Simulation summary

Calculations on BuOH adsorbed on W(110), with half a layer of O in threefold hollows (2×1) (coverage 0.88 × 10¹⁴ cm⁻², molecular state) with r2SCAN+rVV10 yield a net Bader charge on the adsorbate of 0.06 e and a work function change on adsorption of -0.97 eV.
With transition-state theory on optB88-vdW//r2SCAN+rVV10 (no better than guessing on published processes), we obtain for the initial uptake of trimethylindium after the inhibitor (dimethylamino)trimethylsilane (100 Pa; a layer with a one-molecule gap in each cell wherever it stays) on bare TiN(100) surface versus an amorphous SiO$_2$ surface with 4.1 OH per nm² (p$_{precursor}$ = 10 Pa) (remark: r2SCAN+rVV10 missed its lab check on sticking probabilities; first steps on ideal surfaces, not a film's selectivity; one patch of a glass that a learned potential made; the limits are for a further step that takes 1 s or no time; the slab has a lower form; this approach missed its lab check on selectivity; uptake on SiO2 may be too high) a lower limit of log10 of the uptake rate on TiN(100) over that on SiO2 (150 °C) of -0.9, a lower limit of log10 of the uptake rate on TiN(100) over that on SiO2 (250 °C) of -3.1, a upper limit of log10 of the uptake rate on TiN(100) over that on SiO2 (150 °C) of 5.6 and a upper limit of log10 of the uptake rate on TiN(100) over that on SiO2 (250 °C) of 5.6.
With PBE0-D3(BJ)/SMD//B3LYP-D4, we obtain for OH⁻-mediated Sc–O bond scission in the Sc$_2$O$_3$ model cluster ScF$_2$(H$_2$O)-OSc(OH)$_2$(H$_2$O) in water (microsolvated by 3 additional H2O, c(etchant) = 1 mol/L, bond hydrolysis) (remark: this method missed its lab check; the metal has fewer neighbors than in many solids, so may react far more easily than its film; the metal may hold too few waters; ωB97M-V's barriers on metals are below measured ones; forms with a further bridge, which can be much lower, were left out) a Gibbs energy barrier at 25 °C (largest rise from the reactants or any minimum reached first) of 44.9 kJ/mol and a log10 of the Eyring rate per bond in s⁻¹ (25 °C, 1 mol/L of etchant) of 4.9.
Calculations on the reaction Mo(NtBu)2(NMe2)2 → Mo(NtBu)2(NMe2)* + NMe2* (Mo(NtBu)2(NMe2)2 = bis(tert-butylimido)bis(dimethylamido)molybdenum) at a full inhibitor layer of (dimethylamino)trimethylsilane (bound by SiMe3(NMe2) → SiC5H14N* + ½ H2; 2.0 per nm²) on clean molybdenum (110) surface (surface cell area 1.54 nm², p = 10 Pa) with transition-state theory on rev-vdW-DF2//r2SCAN+rVV10 (remark: not checked against measurements; the inhibitors move aside, over an unknown barrier; with estimated vibrations) yield a log10 of the rate constant of the reaction from the adsorbed state in s⁻¹ (250 °C) of -12.3.
Calculations on an O atom (bonded to 3 In and 1 Zn at 2.06 to 2.29 Å) in amorphous In-Ga-Zn oxide (In:Ga:Zn = 4:1:1) (defect-free, quenched sample 2) with LAK on r2SCAN geometries (remark: such values missed their lab check; a learned potential made the glass) yield a quadrupole coupling C_Q of ¹⁷O of -3.24 MHz.
Calculations on a Zn atom (bonded to 5 O at 1.95 to 2.34 Å) in amorphous In-Ga-Zn oxide (In:Ga:Zn = 5:1:6) (defect-free, quenched sample 1) with HSE06 on r2SCAN geometries (remark: such values missed their lab check; a learned potential made the glass) yield a quadrupole coupling C_Q of ⁶⁷Zn of -20.9 MHz.
Calculations on V$_\text{Ge}$-Bi$_\text{Ge}$ in Ge (net magnetization 1 μB (q = -2), 0 μB (q = -3)) with DD-r2SCAN (remark: depends on the cell's size; such barriers missed their lab check, and real ones can be far lower) yield a classical capture barrier from the configuration-coordinate curves (electron capture at charge -2) of 0.04 eV, a Marcus capture barrier (electron capture at charge -2) of 0.08 eV and a Marcus capture barrier (hole capture at charge -3) of 1.76 eV.
Calculations on H2 adsorbed on β-Si3N4(0001) with 6.0 OH and 6.0 NH per nm², carrying the product of Mo(CO)6 → Mo(CO)5* + CO (in-plane cell area 1.50 nm²) with ωB97M-V//r2SCAN+rVV10 (remark: not checked against measurements; the slab has a lower form) yield a molecular adsorption energy (negative if bound) of -0.10 eV.
With optB88-vdW//rev-vdW-DF2, we obtain for the reaction CH3NH2* → CH2NH2* + H* on Si-terminated NbSi2(10-12) (remark: not checked against measurements; the surface itself rearranges) a reaction energy (each species adsorbed separately) of -0.28 eV.
Calculations on the first transition state in the aqueous cleavage of the Sn-N bond of Sn(OH)3-NHSn(OH)3 (a cluster model of the oxidised surface of a nitride of Sn) by HF2⁻ (3 further explicit waters, etchant at 1 mol/L, a path on which the metal first binds the new group; at this point: Sn-F forms and H transfer) with B3LYP-D4/C-PCM yield a Sn-N distance (bond to the leaving group) of 2.215 Å, a magnitude of the imaginary frequency of 76 cm-1, a Sn-F distance (forming bond) of 2.436 Å and an angle between the forming bond and the bond to the leaving group of 111 degrees.
With HSE06 ΔSCF on r2SCAN geometries, we obtain for an O atom (neighbours Ga at 1.88 Å (which has 3 O), Zn at 1.96 Å (4 O), In at 2.24 Å (5 O), Zn at 2.31 Å (4 O); 2.24 Å from the defect) at an O vacancy (charge 0; the missing O was bonded to 2 In, 1 Ga and 1 Zn; nearest metals Ga at 1.5 Å, In at 1.9 Å, Zn at 2.0 Å, In at 2.6 Å and Ga at 3.0 Å) in amorphous In-Ga-Zn oxide (In:Ga:Zn = 3:1:2) (remark: not checked against measurements; a learned potential made the glass) a core-level O 1s binding-energy shift (relative to its element's mean in the defect-free film) of -0.01 eV.
With r2SCAN, we obtain for a Ga atom (bonded to 4 O; 2.81 Å from the defect) at an O vacancy holding one H (charge -1; as H on metal; the missing O was bonded to 1 In and 2 Ga; nearest metals Ga at 1.8 Å, Ga at 1.8 Å, In at 2.1 Å, Ga at 3.6 Å and Ga at 3.6 Å) in In-Ga-Zn oxide (amorphous, 2:3:1 metal atomic ratio) (remark: such values missed their lab check; a learned potential made the glass; it may ionize in a larger cell; metals trap two of the electrons, and in HSE06 such forms are almost never as stable as charge +1) a quadrupole coupling C_Q of ⁷¹Ga of 13.0 MHz and a field-gradient asymmetry η of 0.24.
Calculations on the Zn_Ti defect 1.8 Å beneath the Si-terminated (111) surface of C54-TiSi$_2$ (lattice constants ordered a < b < c, zinc displaced from the site upon relaxation) with rev-vdW-DF2 (remark: the clean surface is partly reconstructed) yield a height of Zn above the clean surface's top atoms of -0.41 Å, a displacement of Zn from the lattice site of 1.35 Å, a distance from Zn to the nearest Si of 2.51 Å, a distance from Zn to the nearest Ti of 3.00 Å, a Bader charge of Zn of 0.23 e and a largest displacement of a host atom of 0.38 Å.
Calculations on an O vacancy near the SiO$_2$/Si$_3$N$_4$ interface (1.4 Å deep in the a-SiO$_2$ layer measured from interface 2, bonded to 2 Si) with TASK (remark: one site in one model; one charge is only metastable; the defect moves or rebonds away from this site; the same calculation in HSE06 missed its lab check) yield a transition level above valence band of amorphous Si3N4 (+2/0) of -0.06 eV and a transition level above valence band of amorphous Si3N4 (+1/0) of -0.30 eV.
With r2SCAN+rVV10 on rescaled rev-vdW-DF2 geometries, we obtain for one Mo atom filling a single Si vacancy in the top atomic layer of the Si-terminated (111) facet of CoSi$_2$ (Mo does not stay on-site when relaxed) (remark: the same calculation in rev-vdW-DF2 missed its lab check on pure metals; the thin clean slab is slightly more stable with its upper planes slid) a substitution energy (Mo taken from solid Mo, Si returned to solid Si) of 1.09 eV and a segregation energy (from the like site 6.1 Å deep, negative if this site is favored) of 0.45 eV.
With BEEF-vdW on rescaled rev-vdW-DF2 geometries, we obtain for one Sc atom filling a monovacancy 2.1 Å beneath the Ru(0001) surface (remark: the same calculation in rev-vdW-DF2 missed its lab check on pure metals) a substitution energy (Sc taken from solid Sc, Ru returned to solid Ru) of -0.70 eV and a segregation energy (from the like site 4.2 Å deep, negative if this site is favored) of -0.42 eV.
With PBEsol, we obtain for rock salt GaN with Zr on 12.5% of the cation sites and compensating vacancies on 4.17% of the cation sites (stress-free, one quasi-random Ga40Zr6N48 cell) (remark: not checked against measurements) a lattice constant a of 4.287 Å.
Calculations on a Hf atom (bonded to 4 F, and to 3 O of the surface) of intact adsorbed HfF4 on dried amorphous SiO$_2$ surface with strained, exposed Si and a free OH density of 1.4 nm⁻² (adsorbed at a surface density of 0.69 × 10¹⁴ per cm²) with HSE06 ΔSCF on r2SCAN+rVV10 geometries (remark: its lab check passed, but had no case like this; one small patch, and a learned potential made the glass; the surface is metastable, as it has a lower form; partly dissociated, with a bond stretched by over 18%; its calibration, in a metal, may not carry over; at best metastable, as a reacted form is lower; less sure for a transition metal in a compound) yield a core-level Hf 4f7/2 binding energy (from the vacuum level of the adsorbate-free surface, calibrated to one measured line) of 23.87 eV.
Calculations on a C atom (in C6H15InN; bonded to 3 H and N; one of 2 alike) of reacted (3-dimethylaminopropyl)dimethylindium (split into C6H15InN (on Cu) and CH3 (on Cu)) on bare Cu(111) (coverage 1.14 per nm²) with r2SCAN ΔSCF on r2SCAN+rVV10 geometries (remark: not checked against measurements; other products may be lower) yield a core-level C 1s binding-energy shift (relative to C bonded to 3 H and N in gaseous InMe2(dmp), after adding the adsorbate-free surface's work function) of -1.10 eV, an initial-state part of the C 1s shift (relative to C bonded to 3 H and N in gaseous InMe2(dmp), after adding the adsorbate-free surface's work function) of 0.90 eV and a final-state (screening) part of the C 1s shift (relative to C bonded to 3 H and N in gaseous InMe2(dmp), after adding the adsorbate-free surface's work function) of -2.00 eV.
Calculations on an isolated Cl⁰–Fe⁰ atom pair (lowest state found, impact parameter b = 0, vs. E$_{cm}$) with scalar-relativistic LDA (remark: not checked against measurements) yield a distance of closest approach (at 1000 eV) of 0.4737 Å and a distance of closest approach (at 3000 eV) of 0.3178 Å.
With ωB97M-V//ωB97X-D3(BJ), we obtain for the gas-phase dissociative electron attachment e⁻ + Mo(MeCp) → Mo⁻ + MeCp (remark: not checked against measurements) a thermochemical threshold energy at 0 K of 1.62 eV.
Calculations on a slab model of the orthorhombic Pca21 HfO$_2$ (001) surface (free-standing, 6 cation layers) (polar along c, 1×2 in-plane supercell, 2 ion pairs adsorbed (OH⁻ on the positive side, H⁺ on the negative side), 2 substitutional dysprosium on hafnium sites and 1 oxygen vacancy per 52 Å² supercell, dopants in the cation plane nearest the positive polar surface) with LDA on r2SCAN+rVV10 geometries (remark: not checked against measurements; includes a lasting rearrangement of the host) yield a solution energy (taking up bixbyite Dy2O3 and giving off monoclinic HfO2) of -0.282 eV per Dy.
With r2SCAN, we obtain for a Ga atom (bonded to 5 O; 2.96 Å from the defect) at interstitial H (charge -1; as H on metal; nearest metals Ga at 1.6 Å, Ga at 2.4 Å, Ga at 2.6 Å, Ga at 2.9 Å and Ga at 2.9 Å) in amorphous Ga2O3 (remark: such values missed their lab check; a learned potential made the glass; the structure isn't a minimum in HSE06; usually not the lowest form at this charge) a quadrupole coupling C_Q of ⁷¹Ga of 5.7 MHz and a field-gradient asymmetry η of 0.87.
Calculations on an O atom (bonded to 2 In and 1 Ga; 2.90 Å from the defect) at an O vacancy (charge 0; the missing O was bonded to 2 In and 1 Ga; nearest metals Ga at 1.6 Å, In at 2.2 Å, In at 2.6 Å, Ga at 3.0 Å and In at 3.6 Å) in a-InGaO (In:Ga = 3:1) with r2SCAN (remark: not checked against measurements; a learned potential made the glass; with the core hole its sign may differ) yield an initial-state O 1s binding-energy shift (relative to its element's mean in the defect-free film) of 0.04 eV and an initial-state O 1s binding-energy shift (relative to the same atom without the defect) of 0.02 eV.